| Compound | Space group | System | Theory | Remark | Result |
|---|---|---|---|---|---|
| ScVSe2Te2 | P-6m2 | - | PBE+D3(BJ) | - | DOS near EF (about ±0.4 eV) 0.573 states/eV per atom; spin polarisation in the vicinity of the Fermi level -13.32 %; maximum spin magnetic moment on a single atom 0.880 μB |
| AlIn | R-3m | Si substituting for In, 1 in 16 | DFT-PBE | doubtful: the k-mesh, or the interpolation on it, may be too coarse | DOS near EF (about ±0.4 eV) 0.335 states/eV per atom |